Calculated properties

Crystal; System; Functional; Result
the gas-phase reaction RuF5 + H2 → RuHF4 + HF; -; PBE0-D3(BJ); "magnitude of the transition state's imaginary frequency 1237 cm-1; H-H distance in the transition state (breaking bond) 1.001 Å; Ru-F distance in the transition state (breaking bond) 2.001 Å; F-H distance in the transition state (forming bond) 1.238 Å; Ru-H distance in the transition state (forming bond) 1.787 Å"
the gas-phase reaction Cu(thd)2 + HF → CuF(thd) + Hthd; thd: 2,2,6,6-tetramethyl-3,5-heptanedionato; ωB97M-V; "magnitude of the transition state's imaginary frequency 85 cm-1; F-H distance in the transition state (breaking bond) 1.053 Å; Cu-O distance in the transition state (breaking bond) 2.597 Å; O-H distance in the transition state (forming bond) 1.311 Å; Cu-F distance in the transition state (forming bond) 2.021 Å"
gas-phase reaction Y(OiPr)3 + H2O → Y(OH)(OiPr)2 + iPrOH; -; PBE0-D3(BJ); "magnitude of the transition state's imaginary frequency 833 cm-1; O-H distance in the transition state (breaking bond) 1.197 Å; Y-O distance in the transition state (breaking bond) 2.229 Å; O-H distance in the transition state (forming bond) 1.233 Å; Y-O distance in the transition state (forming bond) 2.276 Å"
gas-phase reaction BCl2(NHEt) → BHCl2 + HN=CHMe; -; PBE0-D3(BJ); "magnitude of the transition state's imaginary frequency 374 cm-1; C-H distance in the transition state (breaking bond) 1.829 Å; B-N distance in the transition state (breaking bond) 1.604 Å; B-H distance in the transition state (forming bond) 1.258 Å"